Formula  Case  Theory  Remark  0 K thermochemical threshold energy [eV]
gas-phase dissociative ionization e⁻ + GeCl2(OEt) → GeCl(OEt)⁺ + Cl + 2 e⁻  -  B2GP-PLYP-D3(BJ)//ωB97X-D3(BJ)  not checked against measurements  11.29
the gas-phase ion-pair formation e⁻ + GaCl(NMe3) → Ga(NMe3)⁺ + Cl⁻ + e⁻  -  ωB97M-V//ωB97X-D3(BJ)  not checked against measurements  5.95
the gas-phase dissociative ionization e⁻ + NbMe4 → NbMe3⁺ + CH3 + 2 e⁻  -  CCSD(T)//ωB97X-D3(BJ)  not checked against measurements  9.32
Ru(CO)⁻ + Cl dissociation channel of electron attachment to an isolated RuCl(CO) molecule  -  PBE0-D3(BJ)//ωB97X-D3(BJ)  not checked against measurements; a ground state's spin is unsure  2.56
gas-phase dissociative ionization e⁻ + HfEt(NMe2) → HfEt⁺ (rearranged) + NMe2 + 2 e⁻  -  CCSD(T)//ωB97X-D3(BJ)  not checked against measurements; the spin-orbit correction may lower a closed shell slightly too much  10.51
the gas-phase dissociative ionization e⁻ + AlMeEt → AlMe⁺ + C2H5 + 2 e⁻  -  ωB97M-V//ωB97X-D3(BJ)  not checked against measurements  9.25
CF₃CHO + H⁻ channel of DEA to gaseous OCH₂CF₃  parent molecule: 2,2,2-trifluoroethoxyl radical  B2GP-PLYP-D3(BJ)//ωB97X-D3(BJ)  not checked against measurements  0.45
gas-phase dissociative ionization e⁻ + SnMeF3 → SnF3 + CH3⁺ + 2 e⁻  -  ωB97M-V//ωB97X-D3(BJ)  not checked against measurements  12.79
the gas-phase dissociative electron attachment e⁻ + RhCl(OH) → Rh(OH)⁻ + Cl  -  ωB97M-V//ωB97X-D3(BJ)  not checked against measurements; a ground state's spin is unsure; spin-contaminated  2.50
SnCl₃ + H⁻ channel of DEA to gaseous SnHCl₃  -  PBE0-D3(BJ)//ωB97X-D3(BJ)  not checked against measurements  2.21
gas-phase dissociative ionization e⁻ + BMe2(OAc) → BMe2⁺ + OAc + 2 e⁻  -  B2GP-PLYP-D3(BJ)//ωB97X-D3(BJ)  not checked against measurements  11.60
gas-phase DEA pathway from CrO(OH) to the fragment anion OH⁻ and its neutral counterpart CrO  -  ωB97M-V//ωB97X-D3(BJ)  not checked against measurements  2.82
dissociative electron attachment to gas-phase BF₃(py) yielding F⁻ and BF₂(py)  py: pyridine  r2SCAN-D4//ωB97X-D3(BJ)  not checked against measurements  2.35
the gas-phase dissociative ionization e⁻ + IrCp(CO)(NMe3) → IrCp(NMe3)⁺ (rearranged) + CO + 2 e⁻  -  PBE0-D3(BJ)//ωB97X-D3(BJ)  not checked against measurements  8.23
gas-phase ion-pair formation e⁻ + GaBr3(PMe3) → GaBr2(PMe3)⁺ + Br⁻ + e⁻  -  B2GP-PLYP-D3(BJ)//ωB97X-D3(BJ)  not checked against measurements  6.54
the gas-phase dissociative electron attachment e⁻ + GeFBr → GeF + Br⁻  -  r2SCAN-D4//ωB97X-D3(BJ)  not checked against measurements  0.38
gas-phase dissociative ionization e⁻ + WOF4(NHMe2) → WF4(NHMe2)⁺ + O + 2 e⁻  -  B2GP-PLYP-D3(BJ)//ωB97X-D3(BJ)  not checked against measurements  14.60
gas-phase dissociative ionization e⁻ + AlBr3(SMe2) → AlBr2(SMe2)⁺ + Br + 2 e⁻  -  r2SCAN-D4//ωB97X-D3(BJ)  not checked against measurements  10.45
ion-pair production in the gas phase (e + TaOF → TaF⁺ + O⁻ + e)  -  r2SCAN-D4//ωB97X-D3(BJ)  not checked against measurements  14.12
gas-phase dissociative electron attachment e⁻ + CrO2H(OiPr) → CrO2H + OiPr⁻  -  B2GP-PLYP-D3(BJ)//ωB97X-D3(BJ)  not checked against measurements; the double hybrid and the other functionals disagree; spin-contaminated  4.53
gas-phase dissociative electron attachment e⁻ + Y(OMe)2 → Y(OMe) + OCH3⁻  -  PBE0-D3(BJ)//ωB97X-D3(BJ)  not checked against measurements  3.04
gas-phase ion-pair formation e⁻ + GaH(OtBu) → GaH⁻ + OtBu⁺ (rearranged) + e⁻  -  ωB97M-V//ωB97X-D3(BJ)  not checked against measurements  8.10
gas-phase dissociative electron attachment e⁻ + Hhfac → CF3C(O)CHC(CF2)OH⁻ + F  parent molecule: hexafluoroacetylacetone (enol)  ωB97M-V//ωB97X-D3(BJ)  not checked against measurements  2.08
gas-phase dissociative electron attachment e⁻ + SiCpMe2 → SiMe2⁻ + Cp  -  ωB97M-V//ωB97X-D3(BJ)  not checked against measurements  1.53